DFT results

| Formula | Space group | Theory | Surface energy [J/m2] |
|---|---|---|---|
| Ca₅O₄Te(103̄) surface | P2₁/m | r²SCAN | 0.48 |